DFT results

Crystal  System  Method  Remark  Result
α-cristobalite SiO$_2$(101) at a hydroxyl coverage of 4.9 nm⁻² (one OH per silanol Si)  reaction O-H* + AlMe2(OiPr) → O-AlMe2* + iPrOH (first ligand exchange), A$_{cell}$ = 1.63 nm²  transition-state theory on RPBE//r2SCAN+rVV10  r2SCAN+rVV10 missed its lab check on barriers; the products lie above the transition state  log10 of the rate constant of crossing the barrier in s⁻¹ (from the adsorbed state, 100 °C) 10.7; log10 of the rate constant of crossing the barrier in s⁻¹ (from the adsorbed state, 200 °C) 11.1; log10 of the rate constant of crossing the barrier in s⁻¹ (from the adsorbed state, 300 °C) 11.3; log10 of the rate constant of crossing the barrier in s⁻¹ (from the adsorbed state, 400 °C) 11.5
otherwise H-covered 2×1 Si(001) under an in-plane strain of +1.5%  reaction Cl* + H* → HCl(g) (recombinative desorption) with one atom from each of two neighbouring top atoms that aren't dimerised (SiH-Cl and SiH-H), in-plane supercell area 2.44 nm²  transition-state theory on r2SCAN+rVV10  this method missed its lab check on barriers; a lower path may exist  log10 of the rate constant of crossing the barrier in s⁻¹ (400 °C) -2.6; log10 of the rate constant of crossing the barrier in s⁻¹ (600 °C) 1.0; log10 of the rate constant of crossing the barrier in s⁻¹ (800 °C) 3.2; log10 of the rate constant of crossing the barrier in s⁻¹ (1000 °C) 4.8